Task: estimate the r2SCAN on HSE06 geometries result for B on Ga's site next to Ga on As's site in zinc-blende GaAs (F-43m) (charge +1, spin 1/2, about Cs symmetry, nucleus: As with 1 B at 2.14 Å and 3 Ga at 2.47 to 2.49 Å, 3.47 Å from the atom with the most spin, mean of 2 alike) (remark: probably depends on the cell's size).
Answer: ⁷⁵As NQCC 22.9 MHz and atomic spin population (Voronoi partitioning) 0.011 electrons